Simulation summary

ScIn₃Al₄N₈ (C2, #5), neutral Sc-on-In antisite defect (ScIn) (site 2 of 2), supercell size: 32 atoms, reference: pure elements by MACE-MPA-0+D3(BJ) (machine-learned potential) → formation energy -3.24 eV